Computed values

We ran DFT (PBEsol) on Cu randomly substituted for Ta in Ta2N (P-3m1) (5% of Ta sites, equivalent to 3.0 per 100 total lattice sites) and found that its smallest nearest-neighbour separation between copper atoms is 2.45 Å, its d_min(Cu–N) is 2.39 Å, its d_min(Cu–Ta) is 2.59 Å, its smallest nearest-neighbour separation between nitrogen atoms is 2.98 Å, its d_min(N–Ta) is 2.06 Å and its smallest nearest-neighbour separation between tantalum atoms is 2.89 Å.
When vacancies created by randomly removing Cu atoms in CuAl2 (I4/mcm) (9% of Cu sites, equivalent to 2.9 per 100 total lattice sites) is calculated with DFT (PBEsol), the smallest nearest-neighbour separation between copper atoms is 2.39 Å, the d_min(Cu–Al) is 2.46 Å and the smallest nearest-neighbour separation between aluminum atoms is 2.68 Å.
We ran DFT (PBEsol) on Cu randomly substituted for Al in IrAl (Pm-3m) (12% of Al sites, equivalent to 6.1 per 100 total lattice sites) and found that its smallest nearest-neighbour separation between copper atoms is 2.93 Å, its d_min(Cu–Al) is 2.91 Å, its d_min(Cu–Ir) is 2.55 Å, its smallest nearest-neighbour separation between aluminum atoms is 2.92 Å, its d_min(Al–Ir) is 2.52 Å and its smallest nearest-neighbour separation between iridium atoms is 2.95 Å.